First-principles data

Compound, Symmetry, Case, Functional, Remark, Result
TaNb, Cmmm, "(100) surface, 9.8 Å film", WC, -, calculated band-gap energy 0.00 eV
FeNi₅Ga₂N₂, I4/mmm, -, DFT (PBE), doubtful, enthalpy of mixing ΔH_mix from the Pm-3m end members Fe₃GaN and Ni₃GaN -16.88 meV/atom